When Ba₂VFeO₅ (#9) is calculated with PBE+U, the lattice parameter along the a axis is 16.92 angstrom, the lattice constant b is 5.905 angstrom, the c is 5.814 angstrom and the lattice parameter β (conventional cell) is 110.1 deg.
We ran PET-OMAD-S (machine-learned potential) on HfNb₃Si₄ (#25) and found that its G_VRH is 64.05 GPa and its isotropic Young's modulus in the Voigt–Reuss–Hill (VRH) scheme is 169.0 GPa.